{"formula": "Co2CuAl2", "sg": "R-3m", "case": "neutral aluminum vacancy, 35-atom cell, μi = μi(pure element)", "xc": "r2SCAN meta-GGA", "ΔEf [eV]": 1.13}
{"formula": "La2Mn2CGe2", "sg": "C2/m", "xc": "MACE-MPA-0 (machine-learned potential)", "minimum optical phonon frequency ω_min at the Γ point (imaginary modes negative) [cm-1]": 71.28}
{"formula": "InAl2P2Sb", "sg": "Imm2", "xc": "DFT-LDA", "calculated direct gap Eg,dir [eV]": 0.504}
{"formula": "Zr2NbAu", "sg": "P4/mmm", "xc": "DFT (PBEsol)", "remark": "without LO-TO splitting", "highest optical phonon frequency at Γ [cm-1]": 205}
{"formula": "YZnSn2", "sg": "P4/nmm", "case": "(100) surface, 4.3 Å film", "xc": "HSE06 hybrid DFT", "electronic DOS in a window of about ±0.2 eV centered on the Fermi energy [states/eV per atom]": 0.628}
{"formula": "RuNi2Cu2", "sg": "R-3m", "xc": "r2SCAN meta-GGA", "formation enthalpy [eV/atom]": 0.11}
{"formula": "Cr2MoVN4", "sg": "P-6m2", "case": "(11-20) face, slab thickness = 6.9 Å", "xc": "r2SCAN meta-GGA", "remark": "doubtful", "surface formation energy [J/m²]": 2.24}
{"formula": "ordered Rb2S0.5Se0.5", "sg": "R-3m", "case": "(11-20) face, slab thickness = 11.0 Å", "xc": "HSE06 hybrid DFT", "calculated direct gap Eg,dir [eV]": 2.358}